Within PET-OMat-S (machine-learned potential), Al5PAs3Sb (space group R3m) is found to have a bulk modulus K of 64 GPa.
monoclinic Y4Ga3Si (space group Cm, #8) was studied in HSE06, where its bulk modulus K equals 76 GPa.
Within PET-MAD-S 1.6+D3(BJ) (machine-learned potential), triclinic Hg2I4BrCl (space group P1, #1) is found to have a bulk modulus K of 10 GPa.
Co3NiFe4 (space group Im-3m) was studied in MEAM (force field), where its bulk modulus K equals 211 GPa.
Within PBEsol, Au4Se4IBr3 (space group P1) is found to have a bulk modulus K of 19 GPa.
Within HSE06, hexagonal LaYNi4In2 (space group P-6m2, #187) is found to have a bulk modulus K of 82 GPa.
orthorhombic TiLiB (space group Cmcm, #63) was studied in PET-OMAD-S (machine-learned potential), where its bulk modulus K equals 61 GPa.
orthorhombic SrCaMgAsP (space group Cmc2_1, #36) was studied in PET-OMAD-S (machine-learned potential), where its bulk modulus K equals 44 GPa.
Within HISS, tetragonal MnFe2Co3 (space group P4/mmm, #123) is found to have a bulk modulus K of 138 GPa.
BeHgMg2S4 (space group R3m) was studied in HSE06, where its bulk modulus K equals 64 GPa.
monoclinic Ca2Al3InO8 (space group Pm, #6) was studied in HSE06, where its bulk modulus K equals 151 GPa.
Within PBEsol, hexagonal Ni2GaSb (space group P-6m2, #187) is found to have a bulk modulus K of 137 GPa.
orthorhombic VHf2WC4 (space group Pmmm, #47) was studied in MACE-MPA-0 (machine-learned potential), where its bulk modulus K equals 299 GPa.
Within PET-OMAD-S (machine-learned potential), cubic ordered Mo3Sn0.5Ge0.5 (space group Pm-3, #200) is found to have a bulk modulus K of 229 GPa.
Within PBEsol, orthorhombic Ti2CuAl (space group Amm2, #38) is found to have a bulk modulus K of 126 GPa.
Within MACE-MPA-0 (machine-learned potential), rhombohedral MgInAlO4 (space group R3m, #160) is found to have a bulk modulus K of 154 GPa.
Within r2SCAN, monoclinic TaAl (space group P2_1/m, #11) is found to have a bulk modulus K of 165 GPa.
Within SevenNet-l3i5 (machine-learned potential), tetragonal YLuVAsO8 (space group I-4m2, #119) is found to have a bulk modulus K of 129 GPa.
Within SevenNet-0 (machine-learned potential), monoclinic BaSrAu2Si4P6 (space group Pm, #6) is found to have a bulk modulus K of 32 GPa.
Within PBEsol, tetragonal Ba2SrNP (space group P4/mmm, #123) is found to have a bulk modulus K of 46 GPa.
Within PBEsol, Cr2TiNbHf2N6 (space group C2) is found to have a bulk modulus K of 268 GPa.
trigonal TeAsF (space group P3m1, #156) was studied in rVV10 (remark: doubtful: it relaxed to a cell whose proportions differ from the given one's by over 8%), where its bulk modulus K equals 46 GPa.
orthorhombic Ag3AuCu2Sn2 (space group Amm2, #38) was studied in SevenNet-0 (machine-learned potential), where its bulk modulus K equals 85 GPa.
NbZn2Al (space group P4/mmm) was studied in HSE06, where its bulk modulus K equals 131 GPa.